Q: What does r2SCAN+rVV10 give for Na<sub>2</sub>PdTe<sub>2</sub> (C2/m, No. 12)?
A: The calculated VBM–CBM gap is 0.1 eV.

Task: estimate the r²SCAN result for B<sub>2</sub>HfIr<sub>3</sub> (P6/mmm, No. 191).
Answer: calculated VBM–CBM gap 0.0 eV

Task: estimate the HSE result for Ag2CaSiS4 (I-42m).
Answer: calculated VBM–CBM gap 1.4 eV

Q: What does HSE give for BaF<sub>2</sub>O<sub>5</sub>Ta<sub>2</sub> (I4/mmm, No. 139)?
A: The calculated VBM–CBM gap is 3.7 eV.

Q: What does GGA-PBE give for Be<sub>3</sub>N<sub>3</sub>Ta (P-6m2, No. 187)?
A: The calculated VBM–CBM gap is 1.5 eV.

Q: What does HSE give for cobalt trifluoride (C2/c, No. 15)?
A: The calculated VBM–CBM gap is 4.1 eV.

Q: What does r²SCAN give for Cd<sub>4</sub>MgSe<sub>4</sub>Te (I-4, No. 82)?
A: The calculated VBM–CBM gap is 1.4 eV.

Q: What does r2SCAN+rVV10 give for OSb<sub>2</sub>Yb<sub>4</sub> (I4/mmm, No. 139)?
A: The calculated VBM–CBM gap is 0.0 eV.